Simulation summary

* Ga₄MgO₇ (No. 15): r2SCAN total (electronic + ionic) dielectric constant 13.5
* Mg₂SiO₄ (No. 122), pressurized to 1.5 GPa: r2SCAN total (electronic + ionic) dielectric constant 8.9; vs experiment: Mg2SiO4 (forsterite, Pnma) at ambient pressure: static permittivity = 6.22 (298 K)
* Na2InAsI6 (R3): PBEsol (remark: doubtful) total (electronic + ionic) dielectric constant 28.2
* Cs₂SeSO₅ (No. 1): PBEsol total (electronic + ionic) dielectric constant 6.4
* V₂HfSrO₈ (No. 12), +1.5% axial strain along [001] at fixed cross-section: PBEsol total (electronic + ionic) dielectric constant 14.2
* SnBi₂Se₅ (No. 1): r2SCAN+D3(BJ) total (electronic + ionic) dielectric constant 14.9
* Fr₂AsCl₅ (No. 107), (001) plane strained biaxially by -0.75%: r2SCAN total (electronic + ionic) dielectric constant 6.7
* AlAgTe₂ (No. 115): PBEsol (remark: doubtful) total (electronic + ionic) dielectric constant 11.2
* LiKO (No. 216): SOGGA total (electronic + ionic) dielectric constant 16.7
* BeMg2O3 (Imm2): PBEsol total (electronic + ionic) dielectric constant 8.5
* Al₂GaBN₄ (No. 6): r2SCAN total (electronic + ionic) dielectric constant 15.5
* Sr₂KO₆I (No. 148), (112̄0) plane strained biaxially by +1.5%: r2SCAN (remark: doubtful: the cells may differ in a second way, such as a distortion that only some of them made, so their differences needn't come from the stated change) total (electronic + ionic) dielectric constant 10.1
* tetragonal YLiO₂: PBEsol total (electronic + ionic) dielectric constant 29.8
* GaAlS₅ (No. 82): PBEsol (remark: doubtful: two programs disagree under PBEsol) total (electronic + ionic) dielectric constant 34.1
* CuCsS (No. 63), uniaxial strain ε = +2.4% along [010]: PBEsol total (electronic + ionic) dielectric constant 8.2
* SnCa₂Te₃ (No. 71): PBEsol (remark: doubtful) total (electronic + ionic) dielectric constant 39.1